Simulation summary

NbBiO₄ (space group No. 88) by MACE-MPA-0 (machine-learned potential) (remark: doubtful: the cell is unstable against strain in DFT) → elastic constant C11 203.8 GPa, elastic constant C12 114.3 GPa, elastic constant C13 79.69 GPa, elastic constant C33 189.4 GPa, elastic constant C44 26.20 GPa
GaNiSb (space group No. 166) by DFT-PBEsol → resistivity times mean free path, ρλ (in the basal plane) 11.69 10⁻¹⁶ Ω m², resistivity times mean free path, ρλ (along c) 10.25 10⁻¹⁶ Ω m², Poisson's ratio (Hill average) 0.369, longitudinal speed of sound in a polycrystal 4.296 km/s, transverse speed of sound in a polycrystal 1.958 km/s, elastic Debye temperature 252.4 K
Ga6N3PAs2 (space group P31m) by DFT-PBEsol → energy of formation -0.1 eV/atom
InTlRb₂O₄ (space group No. 10) by DFT-r2SCAN → volume 16 Å³/atom
MgZnSe2 (space group R3m), +1.5% biaxial strain in the (0001) plane by DFT-PBEsol → volume 25 Å³/atom
Cd₆S₃Se₂Te (space group No. 115) by DFT-PBEsol → shear modulus (Hill average) 15.83 GPa, Young's modulus (Hill average) 43.26 GPa, elastic constant C11 82.19 GPa, elastic constant C12 33.55 GPa, elastic constant C13 47.69 GPa
Zn₃CaSeTe₃ (space group No. 160), under 2 GPa pressure by r2SCAN+D4 → mean electronic relative permittivity 6.539, long-wavelength refractive index (mean over directions) 2.557
TaHfN (space group No. 65) by r2SCAN-L → density of states within about 0.2 eV of the Fermi level 0.502 states/eV per atom
rhombohedral Sb (space group R-3m) by DFT-PBEsol → calculated band gap 0.0 eV; vs experimental value: Sb (amorphous): band gap 0.1 eV
VSiC₂ (space group No. 160) by r2SCAN+SOC → volume 11 Å³/atom
AuKRbSb (space group No. 11) by DFT-PBEsol → energy of formation -0.5 eV/atom
ZrNbCN (space group No. 25) by DFT-PBEsol → energy of formation -1.2 eV/atom